First-principles data

Compound  System  Method  Remark  Result
the aqueous reaction H2O + [SiF3(OB(OH)3)]⁻ → [B(OH)4]⁻ + SiF3(OH)  undissociated molecules at 1 mol/L in pure water, no explicit solvent  ωB97M-V/SMD//B3LYP-D4  checked against only a few measurements  reaction free energy at 25 °C 27.5 kJ mol⁻¹; electronic energy of reaction 45.6 kJ mol⁻¹
solution-phase reaction HF + Si(GeH3)(SiH3)2(SiH2OH) → SiH2F(OH) + SiH(GeH3)(SiH3)2 (solvent: water)  undissociated solutes at 1 mol L⁻¹ in pure water, no explicit solvent molecules  ωB97M-V/C-PCM//B3LYP-D4  checked against only a few measurements  reaction free energy at 25 °C -139.6 kJ mol⁻¹
aqueous-phase reaction of H3PO4 with SiF(OH)2(OSiH3) to form SiF(OH)2(OP(O)(OH)2) and SiH3(OH)  undissociated solutes at 1 mol L⁻¹ in pure water, no explicit solvent molecules  ωB97M-V/C-PCM//B3LYP-D4  checked against only a few measurements  reaction free energy at 25 °C 18.8 kJ mol⁻¹
H2O + B(OH)2(OB(OH)2) → 2 B(OH)3 (aqueous)  undissociated solutes at 1 mol L⁻¹ in pure water, no explicit solvent molecules  PBE0-D3(BJ)/SMD//B3LYP-D4  checked against only a few measurements  reaction free energy at 25 °C -19.8 kJ mol⁻¹
the aqueous reaction H3PO4 + Zn(OH)(OGa(OH)2(H2O))(H2O)2 → P(O)(OH)2(OGa(OH)2(H2O)) + Zn(OH)2(H2O)2  undissociated molecules at 1 mol/L in pure water, no explicit solvent  DLPNO-CCSD(T)/CBS//B3LYP-D4 plus ωB97M-V/SMD solvation  checked against only a few measurements  reaction free energy at 25 °C 25.1 kJ mol⁻¹
the aqueous reaction CH3C(O)OOH + SiH2F(GeH3) → CH3COOH + SiHF(OH)(GeH3)  undissociated molecules at 1 mol/L in pure water, no explicit solvent  PBE0-D3(BJ)/SMD//B3LYP-D4  checked against only a few measurements  reaction free energy at 25 °C -434.1 kJ mol⁻¹
solution-phase reaction H2O2 + Ge(OH)(GeH3)(SiH3)2 → H2O + Ge(OH)(GeH3)(SiH3)(OSiH3) (solvent: water)  undissociated solutes at 1 mol L⁻¹ in pure water, no explicit solvent molecules  DLPNO-CCSD(T)/CBS//B3LYP-D4 plus ωB97M-V/SMD solvation  checked against only a few measurements  reaction free energy at 25 °C -449.6 kJ mol⁻¹
solution-phase reaction CH3C(O)OOH + Ge(OH)(GeH3)2(SiH3) → CH3COOH + Ge(OH)(GeH3)(SiH3)(OGeH3) (solvent: water)  undissociated solutes at 1 mol L⁻¹ in pure water, no explicit solvent molecules  PBE0-D3(BJ)/SMD//B3LYP-D4  checked against only a few measurements  reaction free energy at 25 °C -345.4 kJ mol⁻¹
the aqueous reaction H2O + Si(OH)3(OIn(OH)2(H2O)) → Si(OH)4 + In(OH)3(H2O)  undissociated molecules at 1 mol/L in pure water, no explicit solvent  ωB97M-V/SMD//B3LYP-D4  checked against only a few measurements  reaction free energy at 25 °C 11.4 kJ mol⁻¹; electronic energy of reaction 39.2 kJ mol⁻¹
solution-phase reaction HCl + Ge(OH)(GeH3)3 → H2O + GeCl(GeH3)3 (solvent: water)  undissociated solutes at 1 mol L⁻¹ in pure water, no explicit solvent molecules  r2SCAN-D4/SMD//B3LYP-D4  checked against only a few measurements  reaction free energy at 25 °C -58.6 kJ mol⁻¹
aqueous reaction H2O + H4O6Si2 (SMILES O[Si]1(O)O[Si](O)(O)O1) → Si(OH)3(OSi(OH)3)  undissociated solutes at 1 mol L⁻¹ in pure water, no explicit solvent molecules  LC-ωPBE-D3(BJ)/SMD//B3LYP-D4  checked against only a few measurements  reaction free energy at 25 °C -73.1 kJ mol⁻¹
process H2O2 + Zr(OH)3(OSi(OH)3) → Zr(OH)3(OOH) + Si(OH)4 in the aqueous phase  undissociated solutes at 1 mol L⁻¹ in pure water, no explicit solvent molecules  LC-ωPBE-D3(BJ)/SMD//B3LYP-D4  checked against only a few measurements  reaction free energy at 25 °C 16.0 kJ mol⁻¹
solution-phase reaction H2O + Si(OH)(NHSiH3)3 → SiH3(NH2) + Si(OH)2(NHSiH3)2 (solvent: water)  undissociated solutes at 1 mol L⁻¹ in pure water, no explicit solvent molecules  r2SCAN-D4/SMD//B3LYP-D4  checked against only a few measurements  reaction free energy at 25 °C -39.7 kJ mol⁻¹
solution-phase reaction HF + Si(OH)3(NHSiF3) → SiF4 + Si(OH)3(NH2) (solvent: water)  undissociated solutes at 1 mol L⁻¹ in pure water, no explicit solvent molecules  LC-ωPBE-D3(BJ)/SMD//B3LYP-D4  checked against only a few measurements; the continuum hydrates HF too weakly  reaction free energy at 25 °C -37.7 kJ mol⁻¹
aqueous reaction H11N7Si4 (SMILES N[Si]12N[SiH]3N[SiH](N[SiH](N3)N1)N2) + H2O → H13N7OSi4 (SMILES N[SiH]1N[SiH]2N[SiH](N1)N[Si](N)(O)N2)  undissociated solutes at 1 mol L⁻¹ in pure water, no explicit solvent molecules  ωB97M-V/C-PCM//B3LYP-D4  checked against only a few measurements  reaction free energy at 25 °C -83.7 kJ mol⁻¹
the aqueous reaction H2O + Ga(OH)2(SbH2)(H2O) → Ga(OH)3(H2O) + SbH3  undissociated molecules at 1 mol/L in pure water, no explicit solvent  PBE0-D3(BJ)/SMD//B3LYP-D4  checked against only a few measurements  reaction free energy at 25 °C 10.8 kJ mol⁻¹
solution-phase reaction W(O)2(OH)(OW(O)2(OH)) + H3PO4 = W(O)2(OH)(OP(O)(OH)2) + W(O)2(OH)2 (as written, in water)  undissociated solutes at 1 mol L⁻¹ in pure water, no explicit solvent molecules  PBE0-D3(BJ)/SMD//B3LYP-D4  checked against only a few measurements  reaction free energy at 25 °C 14.7 kJ mol⁻¹
the aqueous reaction Si(OH)2(CH3)(NHSiH3) + HF → SiF(OH)2(CH3) + SiH3(NH2)  undissociated molecules at 1 mol/L in pure water, no explicit solvent  PBE0-D3(BJ)/SMD//B3LYP-D4  checked against only a few measurements; the continuum hydrates HF too weakly  reaction free energy at 25 °C -72.8 kJ mol⁻¹
process H2O2 + Hf(OH)3(OHfF(OH)2) → HfF(OH)2(OOH) + Hf(OH)4 in the aqueous phase  undissociated solutes at 1 mol L⁻¹ in pure water, no explicit solvent molecules  LC-ωPBE-D3(BJ)/SMD//B3LYP-D4  checked against only a few measurements  reaction free energy at 25 °C 6.9 kJ mol⁻¹
process H2O + Zr(OH)3(OZrF(OH)2) → ZrF(OH)3 + Zr(OH)4 in the aqueous phase  undissociated solutes at 1 mol L⁻¹ in pure water, no explicit solvent molecules  r2SCAN-D4/SMD//B3LYP-D4  checked against only a few measurements  reaction free energy at 25 °C 8.3 kJ mol⁻¹
solution-phase reaction Si(NH2)4 + H2O → NH3 + Si(OH)(NH2)3 (solvent: water)  undissociated solutes at 1 mol L⁻¹ in pure water, no explicit solvent molecules  ωB97M-V/SMD//B3LYP-D4  checked against only a few measurements  reaction free energy at 25 °C -51.2 kJ mol⁻¹; electronic energy of reaction -41.9 kJ mol⁻¹
aqueous-phase reaction of Si(OH)2(CH3)(NHSiH3) with H3PO4 to form Si(OH)2(CH3)(OP(O)(OH)2) and SiH3(NH2)  undissociated solutes at 1 mol L⁻¹ in pure water, no explicit solvent molecules  LC-ωPBE-D3(BJ)/SMD//B3LYP-D4  checked against only a few measurements  reaction free energy at 25 °C -35.6 kJ mol⁻¹
aqueous-phase reaction of H3PO4 with InCl2(PH2)(H2O) to form P(O)(OH)2(OInCl2(H2O)) and PH3  undissociated solutes at 1 mol L⁻¹ in pure water, no explicit solvent molecules  ωB97M-V/C-PCM//B3LYP-D4  checked against only a few measurements  reaction free energy at 25 °C -6.9 kJ mol⁻¹
the aqueous reaction H2O + [Si(OH)3(OB(OH)3)]⁻ → [B(OH)4]⁻ + Si(OH)4  undissociated molecules at 1 mol/L in pure water, no explicit solvent  PBE0-D3(BJ)/SMD//B3LYP-D4  checked against only a few measurements  reaction free energy at 25 °C 10.7 kJ mol⁻¹
solution-phase reaction H2O2 + SiH4 → H2O + SiH3(OH) (solvent: water)  undissociated solutes at 1 mol L⁻¹ in pure water, no explicit solvent molecules  r2SCAN-D4/SMD//B3LYP-D4  checked against only a few measurements  reaction free energy at 25 °C -408.1 kJ mol⁻¹
aqueous reaction HF + H9N3O2Si3 (SMILES O[Si]1(O)N[SiH2]N[SiH2]N1) → SiF(OH)2(NHSiH2NHSiH2NH2)  undissociated solutes at 1 mol L⁻¹ in pure water, no explicit solvent molecules  PBE0-D3(BJ)/SMD//B3LYP-D4  checked against only a few measurements; the continuum hydrates HF too weakly  reaction free energy at 25 °C -71.3 kJ mol⁻¹
solution-phase reaction HF + SiF(SiH3)3 → SiF2(SiH3)2 + SiH4 (solvent: water)  undissociated solutes at 1 mol L⁻¹ in pure water, no explicit solvent molecules  r2SCAN-D4/SMD//B3LYP-D4  checked against only a few measurements; the continuum hydrates HF too weakly  reaction free energy at 25 °C -123.8 kJ mol⁻¹
solution-phase reaction CH3C(O)OOH + SiH(SiH3)2(OSiH3) → CH3COOH + Si(OH)(SiH3)2(OSiH3) (solvent: water)  undissociated solutes at 1 mol L⁻¹ in pure water, no explicit solvent molecules  r2SCAN-D4/SMD//B3LYP-D4  checked against only a few measurements  reaction free energy at 25 °C -420.6 kJ mol⁻¹
solution-phase reaction CH3C(O)OOH + SiH(OH)(GeH3)2 → CH3COOH + Si(OH)2(GeH3)2 (solvent: water)  undissociated solutes at 1 mol L⁻¹ in pure water, no explicit solvent molecules  ωB97M-V/C-PCM//B3LYP-D4  checked against only a few measurements  reaction free energy at 25 °C -432.6 kJ mol⁻¹
solution-phase reaction Si(OH)3(OGa(OH)2(H2O)) + H3PO4 = Si(OH)3(OP(O)(OH)2) + Ga(OH)3(H2O) (as written, in water)  undissociated solutes at 1 mol L⁻¹ in pure water, no explicit solvent molecules  ωB97M-V/SMD//B3LYP-D4  checked against only a few measurements  reaction free energy at 25 °C 17.7 kJ mol⁻¹; electronic energy of reaction 25.1 kJ mol⁻¹
solution-phase reaction H2O2 + SiH(SiH3)3 → Si(OOH)(SiH3)3 + H2 (solvent: water)  undissociated solutes at 1 mol L⁻¹ in pure water, no explicit solvent molecules  ωB97M-V/C-PCM//B3LYP-D4  checked against only a few measurements  reaction free energy at 25 °C -28.1 kJ mol⁻¹
aqueous reaction H2O + H6O10Si6 (SMILES O[Si]12O[SiH]3O[SiH]4O[SiH](O3)O[SiH](O[SiH](O4)O1)O2) → H8O11Si6 (SMILES O[SiH]1O[SiH]2O[SiH](O1)O[SiH]1O[SiH](O2)O[Si](O)(O)O1)  undissociated solutes at 1 mol L⁻¹ in pure water, no explicit solvent molecules  r2SCAN-D4/SMD//B3LYP-D4  checked against only a few measurements  reaction free energy at 25 °C 8.2 kJ mol⁻¹